crystal; space group; system; functional; remark; result
Al₇Cu₂; P3̄1m, #162; -; MS-B86bl; doubtful; density of states N(E) averaged over approximately EF ± 0.2 eV 0.326 states/eV per atom
CuIn₂Pd₅; I4/mmm, #139; -; r2SCAN; doubtful; density of states N(E) averaged over approximately EF ± 0.2 eV 0.363 states/eV per atom
GaMo₂C MAX phase; P6₃/mmc, #194; under biaxial strain of +1% in the (0001) plane; TASK; -; density of states N(E) averaged over approximately EF ± 0.2 eV 0.515 states/eV per atom
FeAlSr₆O₂; Fm3̄m, #225; -; WC; -; "density of states N(E) averaged over approximately EF ± 0.2 eV 1.095 states/eV per atom; spin polarisation of the electronic states near the Fermi level -59.09 %; largest on-site spin moment 2.760 μ_B"
SnInCu; P6₃mc, #186; -; r2SCAN; -; "density of states N(E) averaged over approximately EF ± 0.2 eV 0.408 states/eV per atom; free-carrier plasma energy averaged over all directions 7.432 eV; ωp (basal plane) 7.525 eV; ħω_p,c 7.242 eV; direction-averaged ρλ 9.979 10⁻¹⁶ Ω m²; ρ0λ within the basal plane 9.976 10⁻¹⁶ Ω m²"
Al₃PdCo₂; P4/mmm, #123; -; LDA; -; density of states N(E) averaged over approximately EF ± 0.2 eV 0.379 states/eV per atom
infinite-layer CuSrO₂; -; -; LAK; -; "density of states N(E) averaged over approximately EF ± 0.2 eV 0.182 states/eV per atom; Fermi-surface average of vF 6.699 10⁵ m/s"
Cu₂InSiS₄; I4̄2m, #121; -; HSE06; -; density of states N(E) averaged over approximately EF ± 0.2 eV 0.216 states/eV per atom